Mo-Pd-Ag compound MoPd9Ag2 (space group P4/mmm), neutral Pd vacancy (VPd) (site 2 of 4), 24-atom simulation cell, with respect to the elemental phases / r2SCAN / defect formation enthalpy ΔH_f: 1.1 eV
Ca-Mg-Ag compound CaMgAg5 (space group I-4m2), substitutional Cd impurity at the Mg site (CdMg), substitution level 1/4 / r2SCAN / a-axis lattice constant: 7.166 angstrom / cell length c: 5.416 angstrom / mean distance between the dopant and its 10 nearest neighbours: 2.903 angstrom / volumetric strain based on volume per atom: 0.396 %
cesium lead indium chloride CsPbInCl6 (space group P312), substitutional Al impurity at the Pb site (AlPb), substitution level 1/6 / HSE06 (remark: doubtful: it includes the strain energy of another functional's geometry) / substitution energy E_sub: 0.4 eV
Mg-Ag-In compound MgAg3In3 (space group R-3), (0001) slab, 11.1 Å slab / PBEsol / electron work function: 4.2 eV
Hf-Ti-Cu compound HfTiCu (space group P4/mmm) / r2SCAN / DOS within ~0.4 eV of E_F: 0.642 states/eV per atom
calcium yttrium palladium boride CaYPd8B2 (space group P-31m) / r2SCAN+rVV10 / DOS within ~0.4 eV of E_F: 0.279 states/eV per atom
filled skutterudite ThPt4Ge12 / PBEsol / DOS within ~0.4 eV of E_F: 0.445 states/eV per atom
Sr-Mg-Ag-Al compound SrMgAgAl2 (space group Imm2) / r2SCAN / volume: 23 Å3/atom